Computed values

formula	space group	system	theory	remark	result
decomposition of AlH(CH3)2* to Al(CH3)2* + H* over aluminum-terminated Al3Ta(110) with preadsorbed iodine (5.7 atoms/nm²)	-	surface cell area 1.4 nm²	rev-vdW-DF2	this method missed its lab check on clean surfaces' barriers; any barrier to entering the layer is left out	ETS relative to the gas-phase reactant -1.08 eV
a-In–Ga–Zn–O with cation ratio In:Ga:Zn = 3:1:1	-	O atom (neighbours Ga at 1.84 Å (which has 4 O), Ga at 1.86 Å (4 O), In at 2.13 Å (5 O); 2.41 Å from the defect) at an O vacancy (charge +2; the missing O was bonded to 2 In and 1 Ga; nearest metals Ga at 2.1 Å, In at 2.2 Å, In at 2.3 Å, In at 3.1 Å and Zn at 3.4 Å)	LAK with a full core hole on r²SCAN geometries	such values missed their lab check; a learned potential made the glass	O K-edge absorption onset shift relative to the same atom without the defect 0.32 eV; defect-induced shift of the same atom's O K-edge absorption centroid -0.10 eV
niobium trialuminide (NbAl3)	I4/mmm	nitrogen trapped by the aluminum vacancy, energetically most favorable Al site, N adjacent to 3 Al and 2 Nb	DFT (r2SCAN)	rough, from a coarse k-mesh	defect relaxation volume 2.4 Å3
an N vacancy with added O near the interface of Si3N4 on the polar faces of Al0.25Ga0.75N	-	3.9 Å into the Al0.25Ga0.75N from interface 1, the metal face, (0001), of Al0.25Ga0.75N against Si3N4	TASK	one site in one model; a metastable level in HSE06; the same calculation in HSE06 missed its lab check	(+1/0) charge transition level above the VBM of Al0.25Ga0.75N 3.67 eV; (0/-1) charge transition level above the VBM of Al0.25Ga0.75N 3.55 eV
bare θ-TaN(0001), ending in Ta	-	ordered monolayer of the thiol C6H6S (R-SH → RS* + ½ H2, R = phenyl), 3.84 molecules per nm², 2 per cell	optB88-vdW on rev-vdW-DF2 geometries	this kind of calculation missed its lab check; such changes were mostly too negative; noisy by about 0.05 eV; a ring has leant over, and binds through its carbons	work function shift ΔΦ on coating -2.15 eV
gaseous WCl5(NEt2)	-	name: pentachloro(diethylamido)tungsten	ωB97M-V without VV10//ωB97X-D3(BJ)	not checked against measurements	rotationally averaged electronic polarisability in the static limit 28.2 Å3
3C-SiC	F-43m	O on C's site next to interstitial H, 3C polytype, charge +1, C2v symmetry, local vibrational mode: the 3rd highest of 3	RPBE at r²SCAN's lattice	may lie within the host's longitudinal optical band	harmonic wavenumber for a supercell of 90 lattice sites with single-k-point sampling 1022 1/cm
CaF2	Fm-3m	vacancy of Ca, net spin 0 μB at charge 0 and 1 μB at charge -1	hybrid DFT (HSE06)	a lower electronic state was found; one vibration describes it poorly; such values missed their lab check	Huang–Rhys factor on the q = 0 potential energy surface, starting from the q = -1 structure 83; effective vibrational quantum ħΩ at charge 0 along the generalized coordinate Q between charge states 0 and -1 30 meV; Huang–Rhys factor on the q = -1 potential energy surface, starting from the q = 0 structure 140; effective vibrational quantum ħΩ at charge -1 along the generalized coordinate Q between charge states 0 and -1 37 meV
amorphous In-Ga-O with In:Ga = 2:1	-	Ga atom (bonded to 4 O; 2.84 Å from the defect) at an O vacancy holding two H (charge +2; as one H on metal and a hydroxyl; the missing O was bonded to 1 In and 2 Ga; nearest metals Ga at 1.8 Å, Ga at 2.0 Å, In at 2.6 Å, In at 3.3 Å and In at 3.3 Å)	HSE06 on r²SCAN geometries	such values missed their lab check; a learned potential made the glass; includes a lasting rearrangement of the glass	⁷¹Ga quadrupolar coupling constant C_Q 15.4 MHz
interstitial Si near the interface of HfO2/SiO2 on Si(001)	-	2.6 Å into the amorphous SiO2 from interface 1, the upper (001) face of Si against SiO2, bonded to 2 O at charge +2, bonded to 1 O + 2 Si at charge -2	hybrid DFT (HSE06)	one site in one model; one charge is only metastable; includes a wider rearrangement of the stack; the defect moves or rebonds away from this site; its depth differs with its charge; this method missed its lab check	Fermi energy relative to the Si VBM at which charge states +2 and 0 are equally stable -0.53 eV; energy from the +2/0 defect level up to the conduction band minimum of silicon 1.65 eV; (+2/0) charge transition level above the a-SiO2 VBM 3.24 eV; conduction band minimum of amorphous SiO2 minus the (+2/0) charge transition level 4.23 eV; (+2/0) charge transition level above the a-HfO2 VBM 2.67 eV; conduction band minimum of amorphous HfO2 minus the (+2/0) charge transition level 2.89 eV
one adsorbed Cr atom on an Pt(111) substrate	-	-	RPBE	the same calculation in r2SCAN+rVV10 missed its lab check on barriers	activation energy for adatom hopping along the easiest direction 0.133 eV
bare (111)-oriented gold surface	-	ordered monolayer of the thiol C11H22S (R-SH → RS* + ½ H2, R = undec-10-enyl), 3.92 × 10¹⁴ molecules/cm², 2 per cell	rev-vdW-DF2	this kind of calculation missed its lab check; without the metal adatoms that real thiolates bind; without the herringbone reconstruction	monolayer thickness (top atom of the uncoated surface to top atom of the molecules, excluding H) 11.9 Å
one Cl atom on a free-standing trigonal-prismatic (1H) WS2 monolayer with one missing S in each face at the closest possible spacing	-	-	rev-vdW-DF2 on r²SCAN+rVV10 geometries	r2SCAN+rVV10 missed the one such barrier measured; bonds of the sheet break open; partly strain, at r2SCAN+rVV10's lattice constant	energy of the penetration transition state with respect to the isolated atom 0.68 eV; energy at the penetration saddle point, ½ Cl2 reference 2.10 eV; relative energy of the penetration transition state, pristine-sheet adatom reference 1.65 eV
quartz (silica)	P3_221	point defect Te_O, charge +1, spin 1/2, about C1 symmetry, nucleus: O with 2 Si at 1.62 to 1.63 Å, 3.13 Å from the atom with the most spin	r²SCAN on HSE06 geometries	-	nuclear quadrupole coupling constant of ¹⁷O -5.37 MHz; atomic spin population (Voronoi partitioning) 0.024 electrons
reaction AlH3(N(CH3)3)* → AlH3* + N(CH3)3* on Rh(111) precovered with 1.9 acac per nm²	-	1.57 nm² cell, acac: acetylacetonate	optB88-vdW//rev-vdW-DF2	the same calculation in rev-vdW-DF2 missed its lab check on clean surfaces' barriers; the barrier may be too high, as the path starts above the reactants' lowest state; the clean surface was searched harder than the layer; only an estimate, as no saddle converged; the clean surface's cell may differ in width	change in transition-state energy from the clean surface, with both energies relative to the gas 1.05 eV
O interstitial near the SiO2/4H-SiC(11-20) interface	-	1.1 Å into the 4H-SiC from interface 2, bonded to 2 Si at charge 0, bonded to 2 Si at charge -2	hybrid DFT (HSE06)	one site in one model; its rebonding leaves an atom further out short of a bond; its depth differs with its charge	M_tot (spin) for charge state -2 0.00 μB; d_min of the O atom (bond to Si, q = -2) 1.641 Å; partial charge of the oxygen atom from intrinsic atomic orbitals, charge state -2 -0.92 e
third transition state in the aqueous cleavage of the Si-F bond of Si(OH)3-F by acid hydrolysis with H3O⁺	-	6 further explicit waters, etchant at 1 mol/L, associative path; at this point: Si-F breaks and 2 H transfers	ωB97M-V/SMD//B3LYP-D4	-	Si–F(leaving group) Wiberg bond index 0.23; IAO-derived charge of the silicon center 1.92 e; leaving-fluorine IAO charge -0.64 e
initially bare tetragonal SrTiO3(001), TiO2-ended, after adsorbing 5.0 HCl per nm²	-	removal of one surface atom as H2O(g), 1.21 nm² cell	r²SCAN+rVV10	not checked against measurements; a rebuilt layer, which a real surface needn't reach; an upper bound	energy required for removal at the least strongly held site found, any ligands being taken from the surface 1.40 eV
reaction Ir(C2H4)2(Cp)* → Ir(C2H4)(Cp)* + C2H4* on Ir(111) precovered with 3.7 NH per nm²	-	surface cell area 1.61 nm²	rev-vdW-DF2	this method missed its lab check on clean surfaces' barriers; the layer has a lower arrangement that the search missed; the search may have missed a lower arrangement of the layer; a lower path, on which other bonds change too, may exist; DFT didn't follow the whole path; it binds differently on the clean surface; the clean surface's value is doubtful	change in transition-state energy from the clean surface, with both energies relative to the gas 0.83 eV
gaseous AuF3	-	name: gold trifluoride	B2GP-PLYP-D3(BJ)//ωB97X-D3(BJ)	not checked against measurements; this method's vertical and adiabatic electronic energies are in an impossible order, so at least one is poor	vertical ionisation energy (VIE) 12.64 eV
a shorted capacitor of polar (Pca21) Hf0.5Zr0.5O2 (001) on Ti-ended TiN(111) and under Pd(111)	-	8 cation planes thick, ordered alloy, rock-salt TiN and fcc Pd strained to fit the film, abrupt single-domain model, polarization counted from cubic fluorite	TASK on r²SCAN+rVV10 geometries	not checked against measurements; the top electrode is strained by up to 5.4%	difference in electron barrier height averaged over both contacts (upward minus downward polarisation) 1.16 eV
sublimation Hf2(thd)2(OiPr)6(s) → Hf2(thd)2(OiPr)6(g)	-	molecular crystal, P-1, 1 formula unit per primitive cell, disordered crystal approximated by an ordered cell	r²SCAN-D4//rev-vdW-DF2	the same calculation in rev-vdW-DF2 missed its lab check on differences between like compounds	ΔE_sub (static, no vibrations) 167.5 kJ/mol; heat of sublimation at 298 K 165.8 kJ/mol; D4 dispersion correction to the static sublimation energy 125.4 kJ/mol
heavily doped SiGe (F-43m) with 3.12% substitution of Ge by Mn ([Mn] = 7.3×10²⁰ cm⁻³)	-	non-SOC calculation, ordered alloy host at its undoped r2SCAN lattice constants, periodic neutral impurity array	HSE06 on r²SCAN geometries	not checked against measurements	calculated host Eg without dopants 1.091 eV
thermal ALD of Ti5Si3 on Si/Ti-terminated Ti5Si3(0001) from Ti(N(CH3)2)2Cl2, then Si2Cl6, then H2	-	doses: 10 Pa for 2 s then 100 Pa for 10 s then 100 Pa for 10 s, with 5 s purges	a mean-field microkinetic model on RPBE//rev-vdW-DF2 (worse than guessing on published processes)	this model missed its lab check; growth from the precursor alone may be false; the model has no sink for the precursor's carbon, so any that stays limits growth; some by-products' volatility is assumed; no growth of Ti5Si3, with solid TiH2 favoured; that may be false, as this functional puts deposition too far uphill	net growth per cycle (GPC) of Si at 100 °C 0.00 atoms/nm²; net growth per cycle (GPC) of Ti at 100 °C 0.00 atoms/nm²
alpha-gallium nitride	-	Be_Ga-Ge_Ga associate, lowest-energy configuration for each charge state	DFT (r2SCAN)	not checked against measurements	relaxation volume in charge state 0 -8.2 Å3; slope of the defect formation energy versus biaxial strain in the (001) plane (tensile positive) for charge state 0 164 meV/%; minimum ∂E_form/∂ε over orientations, uniaxial tension along [100] with lateral relaxation, charge state 0 54 meV/%; highest slope of formation energy vs. tensile strain among defect orientations, uniaxial stress along [100], charge 0 56 meV/%
monoclinic zirconia	-	Ga_Zr-F_i associate, charge -1, spin 1/2, about C1 symmetry, nucleus: Zr with 8 O at 2.05 to 2.36 Å, 2.22 Å from the atom with the most spin	DD-PBE0 on HSE06 geometries	this charge is never the stable one	⁹¹Zr quadrupole coupling constant CQ 23.7 MHz; atomic spin population (Voronoi partitioning) -0.015 electrons
a-In–Ga–Zn–O with cation ratio In:Ga:Zn = 1:1:2	-	O atom (bonded to 1 Ga and 2 Zn at 1.80 to 1.92 Å), pristine, quenched model 8	HSE06 on r²SCAN geometries	such values missed their lab check; a learned potential made the glass	¹⁷O quadrupole coupling constant (C_Q) 5.01 MHz
gaseous TeMe(NEt2)	-	name: (diethylamido)(methyl)tellurium	ωB97X-D3(BJ)	-	vibrational zero-point energy 4.798 eV
Al7BN8	Cm	point defect W_i, chemically ordered alloy, elemental reservoirs (Δμi = 0 for all species)	rev-vdW-DF2 with HSE06 band edges	a lower state may be missing; not checked against measurements	formation energy with the Fermi level at midgap 5.14 eV; most stable charge state with the Fermi level at midgap 0.00 e
OsAl	Pm-3m	free-standing (111) slab, 1.82 nm thick,, 21 atomic planes, top and bottom surfaces terminated by aluminum	PBEsol on rescaled r²SCAN geometries	-	N(EF) 0.795 states/(eV atom)
wurtzite CdSe (P63mc) with Cl on 6.25% of the Se sites (1.1×10²¹ cm⁻³)	-	periodic array of neutral dopants, at the undoped r2SCAN+rVV10 lattice, no spin-orbit coupling	LAK on r²SCAN geometries	not checked against measurements	free-electron count per dopant 1
Si dangling bond with one back bond each to Ge, O and Si near the SiO2/Si0.5Ge0.5(001) interface (Si0.5Ge0.5 strained to Si)	-	0.7 Å into the Si0.5Ge0.5 from interface 2, total charge 0, reaction: Si• + HF → Si-F + H	r²SCAN+rVV10	one path at one site in one model; the released atom ends up bonded, not free; an end point may not be fully relaxed; more than one step, with one saddle converged; not checked against measurements	ΔETS vs. DB⁰ + HF(g) 0.31 eV